LiNbB2O6 (P21, No. 4) | r2SCAN | E_f: -2.64 eV per atom